Simulation summary

interstitial H in amorphous In-Ga-Sn-O with an In:Ga:Sn atomic ratio of 4:1:1, Fermi energy at E$_{C}$, chemical potential set by ½H$_{2}$ by DFT (r2SCAN) (remark: a learned potential made the glass; not checked against measurements; some of its traps are shallow in r2SCAN, and may ionise in a larger cell) => standard deviation of the formation energy over sites, charge state -1 0.60 eV